{"formula": "Co7Rh5", "sg": "P3m1, No. 156", "case": "Ir substitutional on Co (IrCo) (site 1 of 7), 14.3% Ir", "xc": "DFT-PBEsol", "electronic density of states near the Fermi level (within about 0.4 eV) [states/eV per atom]": 1.223, "near-EF spin polarization [%]": -7.61, "total spin magnetic moment of the cell [μB]": 11.19, "largest on-site spin moment [μB]": 1.808}
{"formula": "AlRh2Mg", "sg": "P4/mmm, No. 123", "case": "In substitutional on Mg (InMg), 1 in 8", "xc": "DFT (LDA)", "remark": "doubtful: it includes the strain energy of another functional's geometry", "substitutional energy [eV]": -0.16}
{"formula": "Y3AsS2", "sg": "Immm, No. 71", "case": "(100)-oriented surface, 3.9 Å film", "xc": "SevenNet-l3i5 (machine-learned potential)", "surface energy per unit area [J m⁻²]": 1.03}
{"formula": "Sn2AuZr6", "sg": "P31m, No. 157", "case": "neutral interstitial Sn (Sn_i), 27-atom cell, from the pure elements", "xc": "DFT-r2SCAN", "formation enthalpy [eV]": 2.09}
{"formula": "rock-salt SrS", "case": "(001)-oriented surface, 9.0 Å film", "xc": "DFT-HSE06", "VBM depth below vacuum [eV]": 5.12}
{"formula": "Pt4Pd5Zn", "sg": "Pmmm", "case": "(110) surface, 4.5 Å film", "xc": "DFT-PBEsol", "electronic density of states near the Fermi level (within about 0.2 eV) [states/eV per atom]": 1.665}
{"formula": "HfGe2", "sg": "C2/c", "case": "As substituting for Ge (6-fold site), 1 in 20", "xc": "DFT-HSE06", "electronic density of states near the Fermi level (within about 0.4 eV) [states/eV per atom]": 0.280}
{"formula": "SnS2", "sg": "R-3m", "case": "B substituting for Sn (site 1 of 2), 1 in 12", "xc": "r2SCAN+rVV10", "average of the 6 shortest interatomic distances from the doping site [Å]": 2.330, "volume change per atom [%]": -0.828}